Calculated properties

compound & symmetry & method & shortest distance from N to its first shell of neighbours [Å] & longest distance from N to its first shell of neighbours [Å] \\
\hline
AlN4Sc3 & P2/m & r²SCAN & 2.112 & 2.266 \\